Computed values

DFT-PBEsol predicts that AgZn2GaS4 in Ama2 has a heat of formation of -0.62 eV/atom.